Within r²SCAN+rVV10, NbSI2 (P1) is found to have a volume of 31.0 Å^3/atom.